According to DD-PBE0 on HSE06 geometries, interstitial Fe in α-quartz SiO2 (P3221) (charge +2, spin 2, about C1 symmetry, nucleus: O with 2 Si at 1.65 to 1.68 Å and 1 Fe at 2.21 Å, 2.21 Å from the atom with the most spin) has an isotropic part of the ¹⁷O hyperfine tensor of -8.55 MHz, an A_dip(¹⁷O) (A∥ = A_iso + 2A_dip) of -1.60 MHz, an oxygen-17 quadrupole coupling constant (QCC) of 4.87 MHz and a N↑ − N↓ in the atom's Voronoi cell of 0.029 electrons.

At the DD-PBE0 on HSE06 geometries level, a Mo interstitial defect (Mo_{i}) in baddeleyite-type hafnium oxide (charge +1, spin 1/2, about C1 symmetry, nucleus: O with 4 Hf at 2.15 to 2.40 Å and 1 Mo at 2.20 Å, 2.2 Å from the atom with the most spin) shows an isotropic part of the ¹⁷O hyperfine tensor of -1.14 MHz, an A_dip(¹⁷O) (A∥ = A_iso + 2A_dip) of -2.37 MHz, an oxygen-17 quadrupole coupling constant (QCC) of -2.19 MHz and a N↑ − N↓ in the atom's Voronoi cell of 0.021 electrons.

According to PBEsol on HSE06 geometries, an Al-on-Ti substitution (AlTi) in anatase titanium dioxide (charge +1, spin 1, about Cs symmetry, nucleus: O with 3 Ti at 1.91 to 2.02 Å, 2.71 Å from the atom with the most spin, mean of 2 alike) (remark: a lower, rearranged state exists) has an isotropic part of the ¹⁷O hyperfine tensor of -4.17 MHz, an A_dip(¹⁷O) (A∥ = A_iso + 2A_dip) of -6.02 MHz, an oxygen-17 quadrupole coupling constant (QCC) of 1.15 MHz and a N↑ − N↓ in the atom's Voronoi cell of 0.086 electrons.

According to PBEsol on HSE06 geometries, a Cu-on-Hf substitution (CuHf) in ordered Hf0.5Zr0.5O2 (No. 7) (polar orthorhombic phase, Hf and Zr in alternate (001) planes, charge +2, spin 3/2, about C1 symmetry, nucleus: O with 2 Hf at 2.08 to 2.16 Å, 1 Zr at 2.24 Å and 1 O at 2.31 Å, 5.03 Å from the atom with the most spin) (remark: a lower, rearranged state exists) has an isotropic part of the ¹⁷O hyperfine tensor of -11.4 MHz, an A_dip(¹⁷O) (A∥ = A_iso + 2A_dip) of -15.4 MHz, an oxygen-17 quadrupole coupling constant (QCC) of -3.53 MHz and a N↑ − N↓ in the atom's Voronoi cell of 0.294 electrons.

At the r2SCAN on HSE06 geometries level, an As-on-Zr substitution (AsZr) in baddeleyite (zirconia) (charge 0, spin 1/2, about C1 symmetry, nucleus: O with 3 Zr at 2.09 to 2.21 Å, 2.51 Å from the atom with the most spin) (remark: this charge is never the stable one; in a test radical the isotropic part was over 25% off the all-electron value) shows an isotropic part of the ¹⁷O hyperfine tensor of -21.5 MHz and an A_dip(¹⁷O) (A∥ = A_iso + 2A_dip) of -6.67 MHz.

At the r2SCAN on HSE06 geometries level, an O vacancy (VO) in periclase (magnesium oxide) (charge +1, spin 1/2, about Oh symmetry, nucleus: O with 6 Mg at 2.08 to 2.14 Å, 2.08 Å from the atom with the most spin, mean of 12 alike) (remark: in a test radical the isotropic part was over 25% off the all-electron value) shows an isotropic part of the ¹⁷O hyperfine tensor of -14.6 MHz and an A_dip(¹⁷O) (A∥ = A_iso + 2A_dip) of -3.26 MHz.

According to HSE06 hybrid DFT, an Al vacancy (VAl) in θ-alumina (No. 12) (charge +1, spin 1, on the Al site with 4 O at a mean 1.77 Å, about C1 symmetry, nucleus: O with 4 Al at 1.81 to 2.03 Å, 2.65 Å from the atom with the most spin) (remark: the state is in doubt) has an isotropic part of the ¹⁷O hyperfine tensor of -3.21 MHz, an A_dip(¹⁷O) (A∥ = A_iso + 2A_dip) of -2.57 MHz, an oxygen-17 quadrupole coupling constant (QCC) of -1.10 MHz, an EFG asymmetry (Vxx − Vyy)/Vzz of 0.64, a N↑ − N↓ in the atom's Voronoi cell of 0.026 electrons and a s-projected spin magnetization within the atom's PAW sphere of 0.001 electrons.

According to HSE06 hybrid DFT, an Y vacancy (VY) in C-type yttrium oxide (charge -2, spin 1/2, on the Y site with 6 O at a mean 2.28 Å, about C1 symmetry, nucleus: O with 4 Y at 2.27 to 2.37 Å, 2.76 Å from the atom with the most spin) (remark: this charge is never the stable one) has an isotropic part of the ¹⁷O hyperfine tensor of -6.07 MHz, an A_dip(¹⁷O) (A∥ = A_iso + 2A_dip) of -7.37 MHz, an oxygen-17 quadrupole coupling constant (QCC) of -0.54 MHz, an EFG asymmetry (Vxx − Vyy)/Vzz of 0.61, a N↑ − N↓ in the atom's Voronoi cell of 0.040 electrons and a s-projected spin magnetization within the atom's PAW sphere of 0.001 electrons.

At the r2SCAN on HSE06 geometries level, C on N's site next to C on N's site in Si2N2O (Cmc21) (charge +1, spin 1/2, about C1 symmetry, nucleus: O with 2 Si at 1.59 to 1.63 Å, 2.77 Å from the atom with the most spin) (remark: this charge is never the stable one; in a test radical the isotropic part was over 25% off the all-electron value) shows an isotropic part of the ¹⁷O hyperfine tensor of -26.7 MHz and an A_dip(¹⁷O) (A∥ = A_iso + 2A_dip) of -4.14 MHz.

According to HSE06 hybrid DFT, a Sn–F defect pair (Sn_{Ga}–F_{i}) in InGaZnO4 (IGZO) (No. 10) (Ga and Zn ordered in rows, charge +1, spin 1/2, about Cs symmetry, nucleus: O with 1 Ga at 1.90 Å and 2 Zn at 1.99 Å, 2.22 Å from the atom with the most spin) has an isotropic part of the ¹⁷O hyperfine tensor of -66.0 MHz, an A_dip(¹⁷O) (A∥ = A_iso + 2A_dip) of -71.9 MHz, an oxygen-17 quadrupole coupling constant (QCC) of -5.74 MHz, an EFG asymmetry (Vxx − Vyy)/Vzz of 0.16, a N↑ − N↓ in the atom's Voronoi cell of 0.433 electrons and a s-projected spin magnetization within the atom's PAW sphere of 0.011 electrons.

According to r2SCAN on HSE06 geometries, a Cu-on-In substitution (CuIn) in c-indium oxide (charge -1, spin 1/2, on the In site with 6 O at a mean 2.19 Å, about C2 symmetry, nucleus: O with 3 In at 2.07 to 2.14 Å, 2.43 Å from the atom with the most spin, mean of 2 alike) (remark: in a test radical the isotropic part was over 25% off the all-electron value) has an isotropic part of the ¹⁷O hyperfine tensor of 5.69 MHz and an A_dip(¹⁷O) (A∥ = A_iso + 2A_dip) of -0.66 MHz.

According to PBEsol on HSE06 geometries, a Ge vacancy (VGe) in quartz-type germanium dioxide (charge -3, spin 1/2, about C1 symmetry, nucleus: O with 1 Ge at 1.77 Å, with the most spin) (remark: this charge is never the stable one; another electronic state than HSE06's) has an isotropic part of the ¹⁷O hyperfine tensor of -13.0 MHz, an A_dip(¹⁷O) (A∥ = A_iso + 2A_dip) of 59.6 MHz, an oxygen-17 quadrupole coupling constant (QCC) of 12.8 MHz and a N↑ − N↓ in the atom's Voronoi cell of 0.838 electrons.